At the r²SCAN level, C15 LuCo2 shows a D_calc of 11.09 g cm⁻³, an energy relative to the most stable decomposition products of -22 meV atom⁻¹, a cohesive energy per atom of 4.79 eV per atom and an electronic density of states at the Fermi level N(EF) of 1.10 per eV per atom.